Simulation summary

gaseous SiMe3(CH2tBu) (name: trimethyl(neopentyl)silane) was studied in G0W0@ωB97X-D3(BJ)//ωB97X-D3(BJ), where its binding energy of occupied level 13 (counted from the highest, with levels of like energy grouped) equals 17.8 eV.
Within G0W0@ωB97X-D3(BJ)//ωB97X-D3(BJ), gaseous Si(tBu)Cl3 (name: (tert-butyl)trichlorosilane) is found to have a binding energy of occupied level 13 (counted from the highest, with levels of like energy grouped) of 19.2 eV.
Within G0W0@ωB97X-D3(BJ)//ωB97X-D3(BJ), gaseous Co(CO)2(NO) (name: dicarbonyl(nitrosyl)cobalt) (remark: not checked against measurements; spin-contaminated) is found to have a binding energy of occupied level 13 (counted from the highest, with levels of like energy grouped) of 15.5 eV, a binding energy of occupied level 14 (counted from the highest, with levels of like energy grouped) of 15.9 eV, a binding energy of occupied level 15 (counted from the highest, with levels of like energy grouped) of 16.3 eV, a binding energy of occupied level 16 (counted from the highest, with levels of like energy grouped) of 16.5 eV, a binding energy of occupied level 17 (counted from the highest, with levels of like energy grouped) of 16.7 eV and a binding energy of occupied level 18 (counted from the highest, with levels of like energy grouped) of 17.2 eV.
gaseous Ru(CO)3(OH2) (name: aquatricarbonylruthenium) was studied in G0W0@ωB97X-D3(BJ)//ωB97X-D3(BJ) (remark: not checked against measurements), where its binding energy of occupied level 13 (counted from the highest, with levels of like energy grouped) equals 34.1 eV.
gaseous MoF5Cl (name: chloropentafluoromolybdenum) was studied in G0W0@ωB97X-D3(BJ)//ωB97X-D3(BJ) (remark: not checked against measurements), where its binding energy of occupied level 13 (counted from the highest, with levels of like energy grouped) equals 37.7 eV.
Within G0W0@ωB97X-D3(BJ)//ωB97X-D3(BJ), gaseous Sc(NH2)(NEtMe)2 (name: amidobis(ethylmethylamido)scandium) (remark: not checked against measurements) is found to have a binding energy of occupied level 13 (counted from the highest, with levels of like energy grouped) of 14.3 eV, a binding energy of occupied level 14 (counted from the highest, with levels of like energy grouped) of 14.7 eV, a binding energy of occupied level 15 (counted from the highest, with levels of like energy grouped) of 15.1 eV, a binding energy of occupied level 16 (counted from the highest, with levels of like energy grouped) of 15.4 eV, a binding energy of occupied level 17 (counted from the highest, with levels of like energy grouped) of 15.8 eV and a binding energy of occupied level 18 (counted from the highest, with levels of like energy grouped) of 19.0 eV.
gaseous MoCl(CO)3 (name: tricarbonylchloromolybdenum) was studied in G0W0@ωB97X-D3(BJ)//ωB97X-D3(BJ) (remark: not checked against measurements), where its binding energy of occupied level 13 (counted from the highest, with levels of like energy grouped) equals 18.8 eV, its binding energy of occupied level 14 (counted from the highest, with levels of like energy grouped) equals 19.3 eV, its binding energy of occupied level 15 (counted from the highest, with levels of like energy grouped) equals 19.6 eV, its binding energy of occupied level 16 (counted from the highest, with levels of like energy grouped) equals 24.2 eV, its binding energy of occupied level 17 (counted from the highest, with levels of like energy grouped) equals 34.8 eV and its binding energy of occupied level 18 (counted from the highest, with levels of like energy grouped) equals 35.2 eV.
Within G0W0@ωB97X-D3(BJ)//ωB97X-D3(BJ), gaseous B(iPr)Cl2 (name: dichloro(isopropyl)borane) is found to have a binding energy of occupied level 13 (counted from the highest, with levels of like energy grouped) of 20.0 eV.
gaseous YEtCl2 (name: dichloro(ethyl)yttrium) was studied in G0W0@ωB97X-D3(BJ)//ωB97X-D3(BJ) (remark: not checked against measurements), where its binding energy of occupied level 13 (counted from the highest, with levels of like energy grouped) equals 33.1 eV.
Within G0W0@ωB97X-D3(BJ)//ωB97X-D3(BJ), gaseous Ga(iPr)2 (name: diisopropylgallium) (remark: not checked against measurements) is found to have a binding energy of occupied level 13 (counted from the highest, with levels of like energy grouped) of 18.9 eV, a binding energy of occupied level 14 (counted from the highest, with levels of like energy grouped) of 22.2 eV, a binding energy of occupied level 15 (counted from the highest, with levels of like energy grouped) of 24.5 eV, a binding energy of occupied level 16 (counted from the highest, with levels of like energy grouped) of 24.8 eV, a binding energy of occupied level 17 (counted from the highest, with levels of like energy grouped) of 25.1 eV and a binding energy of occupied level 18 (counted from the highest, with levels of like energy grouped) of 25.2 eV.